| Formula | Space group | Case | Theory | Remark | Result |
|---|---|---|---|---|---|
| Hf3TiSn4O12 | Pm, no. 6 | - | HSE06 | - | calculated band gap with spin-orbit coupling 3.44 eV |
| Mg8Ga16Si7CAs32 | I-42m, no. 121 | - | r2SCANh | - | calculated band gap with spin-orbit coupling 1.51 eV; density 4.49 g/cm³; energy above competing phases 70 meV/atom |
| Rb16Li8TlAl7H48 | C2/m, no. 12 | - | r2SCANh | - | calculated band gap with spin-orbit coupling 2.88 eV; density 2.62 g/cm³; energy above competing phases 23 meV/atom |
| Ag8Cd4SnSi3S16 | I-4m2 | - | r2SCANh | - | calculated band gap with spin-orbit coupling 1.80 eV; density 4.62 g/cm³; energy above competing phases 17 meV/atom |
| Hf7Ti(CN2)4N8 | P3m1, no. 156 | - | r2SCANh | - | calculated band gap with spin-orbit coupling 3.17 eV; density 7.68 g/cm³; energy above competing phases 12 meV/atom |
| ZrGe7Si16S48 | C2, no. 5 | - | r2SCANh | - | calculated band gap with spin-orbit coupling 2.73 eV; density 2.60 g/cm³; energy above competing phases 82 meV/atom |
| Cu16Si8PoSe16S7 | Pm, no. 6 | - | r2SCANh | - | calculated band gap with spin-orbit coupling 1.65 eV; density 5.09 g/cm³; energy above competing phases 37 meV/atom |
| Pb5ZrTi4O15 | Cmm2, no. 35 | - | HSEsol | - | calculated band gap with spin-orbit coupling 3.06 eV; density 8.05 g/cm³; energy above competing phases 12 meV/atom |
| Sr7GeNb16O32 | Cm | - | r2SCANh | - | calculated band gap with spin-orbit coupling 0.69 eV; density 6.01 g/cm³; energy above competing phases 53 meV/atom |
| Ca7CdZr12O32 | Cm, no. 8 | - | HSE06 | - | calculated band gap with spin-orbit coupling 5.38 eV |
| CaBi2O6 | P-31m | temperature: 300, carriers: electrons, doping: 19 | r2SCAN's bands with HSE06's correction to the gap (with spin-orbit coupling) | - | calculated band gap with spin-orbit coupling 2.85 eV |
| PbMg15Ge8Si8N32 | P1, no. 1 | - | r2SCANh | - | calculated band gap with spin-orbit coupling 2.23 eV; density 4.21 g/cm³; energy above competing phases 104 meV/atom |
| Mg3CdZn12Te16 | I-4m2, no. 119 | - | HSEsol | - | calculated band gap with spin-orbit coupling 1.97 eV; density 5.35 g/cm³; energy above competing phases 10 meV/atom |
| La3NdGa4O12 | Pm, no. 6 | - | HSE06 | 4f levels left out | calculated band gap with spin-orbit coupling 5.47 eV |
| Sc16WMo7O48 | Fmmm, no. 69 | - | r2SCANh | - | calculated band gap with spin-orbit coupling 2.95 eV; density 4.66 g/cm³; energy above competing phases 53 meV/atom |
| LaSc15In16S48 | P1 | - | HSE06+D3 | - | calculated band gap with spin-orbit coupling 2.63 eV; density 3.84 g/cm³; energy above competing phases 62 meV/atom |